DFT results

amorphous-phase InGaZnO₄, Zn atom (bonded to 4 O; 2.22 Å from the defect) at interstitial H (charge -1; as a hydroxyl; nearest metals Zn at 2.2 Å, Zn at 2.3 Å, Ga at 2.4 Å, In at 2.7 Å and In at 3.0 Å) | r2SCAN (remark: not checked against measurements; a learned potential made the glass; it may ionize in a larger cell; metals trap two of the electrons, and in HSE06 such forms are almost never as stable as charge +1; includes a lasting rearrangement of the glass; without the cell's charged background, about 0.2 eV higher per unit of positive charge; with the core hole its sign may differ) | initial-state Zn 1s binding-energy shift (relative to its element's mean in the defect-free film) 0.39 eV | initial-state Zn 1s binding-energy shift (relative to the same atom without the defect) -0.20 eV